Simulation summary

monoclinic HfO2 in P21/c, Os on Hf's site, charge 0, spin 1, about C1 symmetry, nucleus: Os with 6 O at 1.94 to 2.17 Å, part of the defect and with the most spin; r2SCAN on HSE06 geometries; net spin on the atom (in its Voronoi cell) 1.469 electrons
α-cristobalite SiO2(101) surface with 4.9 single silanol groups per nm², C atom (bonded to 2 H, O and C; one of 3 alike) of intact adsorbed Al(OEt)3, adsorbed at an areal density of 0.61/nm²; HSE06 ΔSCF on r2SCAN+rVV10 geometries (remark: its lab check passed, but had no case like this); core-level C 1s binding energy (from the vacuum level of the adsorbate-free surface, calibrated to one measured line) 291.72 eV
an O vacancy with added F near the interface of amorphous Al2O3 on β-Ga2O3(-201), 1.4 Å into the amorphous Al2O3 from interface 1; r2SCAN (remark: one site in one model; a lower structure may be missing; not checked against measurements); passivation reaction energy (negative if exothermic) exchanging atoms with F2 molecules (Fermi level at mid-gap of β-Ga2O3) -5.22 eV; passivation reaction energy (negative if exothermic) from HF, releasing 1/2 H2 (Fermi level at mid-gap of β-Ga2O3) -2.41 eV
ordered Hf0.5Zr0.5O2 in Pc, hydrogen-tantalum pair (H_{i}–Ta_{Hf}), total spin moment of 0 μB in the 0 charge state and 1 μB in the -1 charge state, with a metastable structure in the -1 charge state; DD-r2SCAN (remark: such barriers missed their lab check, and real ones can be far lower); Marcus capture barrier (electron capture at charge 0) 0.02 eV
hydroxylated monoclinic ZrO2(-111), with 4.5 bridging OH per nm², N atom (in C4H13HfN2O; bonded to 2 C and Hf, and to Zr of the surface) of the adsorbed product of the step O-Hf(NMe2)3* + H2O → O-Hf(NMe2)2(OH)* + HNMe2 (earlier: Hf(NMe2)4 binds at O-H and loses NMe2 as HNMe2), coverage 0.75 per nm²; r2SCAN ΔSCF on r2SCAN+rVV10 geometries (remark: its lab check passed, but had no case like this; the product may have lower forms); core-level N 1s binding energy (from the vacuum level of the adsorbate-free surface, calibrated to one measured line) 402.65 eV
amorphous Ga-Zn oxide (Ga:Zn = 5:1), Ga atom (bonded to 4 O; 3.01 Å from the defect) at an O vacancy (charge 0; the missing O was bonded to 2 Ga and 1 Zn; nearest metals Ga at 1.6 Å, Ga at 1.7 Å, Zn at 2.6 Å, Ga at 3.0 Å and Ga at 3.3 Å); HSE06 on r2SCAN geometries (remark: such values missed their lab check; a learned potential made the glass); quadrupole coupling C_Q of ⁷¹Ga 13.6 MHz
ZrSiO4 in I41/amd, P on Si's site next to a vacancy of O, in its lowest form at each charge; HSE06 (remark: the supercell may bias an open shell's anisotropy; not checked against measurements); change in formation energy at a hydrostatic volume change of -1.5% (charge 0) -24 meV; change in formation energy at a hydrostatic volume change of +1.5% (charge 0) 6 meV; change in formation energy at -2% biaxial strain in the (001) plane (charge 0) -95 meV; change in formation energy at +2% biaxial strain in the (001) plane (charge 0) -16 meV; change in formation energy at -1% strain under uniaxial stress along [100] in the most favourable orientation (charge 0) -25 meV; change in formation energy at +1% strain under uniaxial stress along [100] in the most favourable orientation (charge 0) 3 meV
gas-phase dissociative ionization e⁻ + WCl4(OiPr)2 → WCl3(OiPr)2⁺ + Cl + 2 e⁻; r2SCAN-D4//ωB97X-D3(BJ) (remark: not checked against measurements); thermochemical threshold energy at 0 K 9.78 eV